First-principles data

- non-crystalline InGaZnO₄, Zn atom (bonded to 5 O; 3.61 Å from the defect) at an O vacancy (charge 0; the missing O was bonded to 3 In and 1 Zn; nearest metals In at 1.5 Å, In at 2.0 Å, In at 2.4 Å, Zn at 2.5 Å and Zn at 3.1 Å): DFT (r2SCAN) (remark: such values missed their lab check; a learned potential made the glass; the sign means little, as η is near 1) C_Q(⁶⁷Zn) 24.3 MHz, electric field gradient asymmetry parameter 0.95